Calculated properties

one-shot HSE06 on r²SCAN+rVV10 orbitals and geometries run on isolated slab with 5 metal-atom layers built from bulk P21/c HfO2 in the (111) orientation, HCl coverage of 3 per 49 Å² on each side (remark: not checked against measurements; sensitive to the arrangement of H; the k-mesh can miss a band edge) finished: IP (average of both sides) = 8.65 eV, Eea averaged over the two sides = 3.84 eV
r²SCAN+rVV10 run on a free-standing (100) film of 8 cation layers cut from rock salt (Fm-3m) GaN, 2×2 cell, with 2 H2O taken up on each face per 36 Å² cell (remark: not checked against measurements; it may have no barrier to the lower form; sensitive to the arrangement of H; only metastable; the k-mesh can miss a band edge) finished: IP (average of both sides) = 1.58 eV, Eea averaged over the two sides = 0.89 eV, computed band gap Eg (counting any surface states) = 0.7 eV
one-shot HSE06 on r²SCAN+rVV10 orbitals and geometries run on a free-standing (-111) film of 6 cation layers cut from monoclinic (P21/c) ZrO2, with 2 H2O taken up on each face, doped with 1 La for Zr and 1 interstitial H per 44 Å² cell, dopants in the middle layers (remark: not checked against measurements; sensitive to the arrangement of H; the k-mesh can miss a band edge) finished: ionisation energy I measured to the upper of the slab's two vacuum levels = 7.40 eV, ionization energy of the surface with the lower vacuum level = 7.04 eV, electron affinity (E_vac − EC), higher-E_vac face = 2.27 eV, EEA on the low-vacuum-level side of the slab = 1.91 eV, computed band gap Eg (counting any surface states) = 5.1 eV
r²SCAN+rVV10 run on a free-standing (-111) film of 6 cation layers cut from monoclinic (P21/c) ZrO2, with 2 H2O taken up on each face, doped with 2 Y for Zr and 1 O vacancy per 44 Å² cell, dopants in the second cation layer (remark: not checked against measurements; sensitive to the arrangement of H; the k-mesh can miss a band edge) finished: ionisation potential of the dopant-side surface = 6.22 eV, ionization energy (IE) on the side opposite the dopants = 6.61 eV, electron affinity of the surface near the dopants = 1.96 eV, E_vac − E_CBM at the far surface = 2.35 eV, computed band gap Eg (counting any surface states) = 4.3 eV